{"formula": "Nb(110) at a terrace loading of 0.8 Cl/nm²", "case": "etch step *NbO + *Cl → NbOCl(g) (the Nb is an adatom, and takes Cl from the terrace), surface area of 1.23 nm² per cell", "xc": "RPBE//r2SCAN+rVV10", "remark": "not checked against measurements; the open-shell product is less sure", "desorption energy of the gaseous reaction product [eV]": 3.87, "E_des of the product from its lowest-energy adsorbed state found [eV]": 4.21}
{"formula": "tetragonal Sc2Ni2In intermetallic", "sg": "P4/mbm, No. 127", "case": "r²SCAN geometry", "xc": "r2SCAN + Boltzmann transport with a constant mean free path", "remark": "not checked against measurements", "orbital contribution to the transverse MR ratio (3-axis avg., B·λ = 100 T·nm) [%]": 2.9, "orbital contribution to the transverse MR ratio (3-axis avg., B·λ = 1000 T·nm) [%]": 49, "orbital Δρ/ρ (B ∥ I, three-axis average, Bℓ = 100 T nm) [%]": 0.81, "orbital Δρ/ρ (B ∥ I, three-axis average, Bℓ = 1000 T nm) [%]": 9.1}
{"formula": "Cl/Ru(0001) adlayer system with atomic Cl", "case": "in-plane cell area 1.02 nm²", "xc": "rev-vdW-DF2", "integral formation energy per adsorbate at 8.8 nm⁻², referred to gaseous Cl2 [eV]": -2.20, "integral formation energy per adsorbate at 10.8 nm⁻², referred to gaseous Cl2 [eV]": -1.94, "integral formation energy per adsorbate at 11.8 nm⁻², referred to gaseous Cl2 [eV]": -1.86}
{"formula": "the reaction star-C4* → CCC* + C* on Al-terminated γ-TiAl(110)", "case": "star-C4: three bare carbon atoms around a fourth", "xc": "rev-vdW-DF2", "remark": "not checked against measurements", "energy of reaction with all species adsorbed separately [eV]": -0.39}
{"formula": "dissociative ionization of gas-phase RhO(OH) by electron impact to give Rh(OH)⁺ + O + 2e⁻", "xc": "PBE0-D3(BJ)//ωB97X-D3(BJ)", "remark": "not checked against measurements; a ground state's spin is unsure", "0 K thermochemical threshold energy [eV]": 12.36}
{"formula": "bare RuAl(110)", "case": "surface Al atom (bonded to 6 Ru and 3 Al, and to O of the adsorbate; 0.1 Å above the adsorbate-free surface's top heavy atom) beside intact adsorbed SO2, coverage 1.00 per nm²", "xc": "PBEsol ΔSCF on r2SCAN+rVV10 geometries", "remark": "its lab check passed, but had no case like this", "Al 2p3/2 relative binding energy (substrate line set to zero) [eV]": 0.65}
{"formula": "wurtzite GaN", "sg": "P63mc", "case": "Rh on Ga's site, charge +2, no free-carrier scattering, averaged over directions", "xc": "r2SCAN + T-matrix and Boltzmann transport", "remark": "this method missed its lab check on dopants that give free carriers; the defect's scattering is probably a little low", "critical defect concentration for a 10% drop in κL at 300 K [per cm³]": 7.6e+18, "critical defect concentration for a 50% drop in κL at 300 K [per cm³]": 1.3e+20}
{"formula": "diamond (C)", "case": "Ni interstitial defect, uncharged", "xc": "r2SCAN", "nickel–carbon distance for the 3 closest carbon neighbors [Å]": 1.73, "harmonic nickel–carbon stretch constant for the 3 closest carbon atoms [eV/Å²]": 24.2, "nickel–carbon separation for the 4th to 6th closest neighbouring carbon atoms [Å]": 1.76, "Ni–C stretching force constant for the 4th to 6th nearest C atoms [eV/Å²]": 21.3}
{"formula": "a Si dangling bond (backed by two N and one O) near the interface of Si2N2O on Si(001)", "case": "3.4 Å into the amorphous Si2N2O from interface 2, total charge 0, reaction: Si-H + H′2 → Si-H′ + HH′", "xc": "r2SCAN", "remark": "one path at one site in one model; not checked against measurements", "forward reaction barrier [eV]": 2.34, "back-reaction barrier, Eb,rev [eV]": 2.34, "reaction energy ΔEr (EFS − EIS) [eV]": 0.00}
{"formula": "(111) face of bare iridium", "case": "ordered monolayer of the thiol C8H18S (R-SH → RS* + ½ H2, R = octyl), Γ = 3.93 molecules nm⁻², 1/cell", "xc": "BEEF-vdW on rev-vdW-DF2 geometries", "remark": "not checked against measurements; a thicker slab probably binds a little more strongly", "energy of reaction per attached molecule starting from the unfunctionalised substrate and the gas (negative if downhill) [eV]": -1.87}
{"formula": "one Ti atom on free-standing monolayer 1H-WS2 with one S vacancy in the upper face", "case": "where it lands from above", "xc": "r2SCAN+rVV10", "remark": "this method missed its lab check", "atom height above the monolayer mid-plane [Å]": 1.92}
{"formula": "hydroxylated (101) surface of α-cristobalite SiO2, 4.9 OH nm⁻², all single silanols", "case": "reaction O-H* + SiMe3(OMe) + MeNH2 → O-SiMe3* + MeOH + MeNH2 (first ligand exchange), A = 1.63 nm² per surface cell", "xc": "ωB97M-V//r2SCAN+rVV10", "remark": "r2SCAN+rVV10 missed its lab check on barriers; the saddle may be that of another motion", "Ea from the adsorbed state [eV]": 1.18, "transition-state energy relative to the separated reactants [eV]": -0.42, "energy barrier of the reverse surface reaction, from adsorbed products [eV]": 1.09, "energetic span δE, max(Ej − Ei) with state j after state i, desorption included [eV]": 1.34}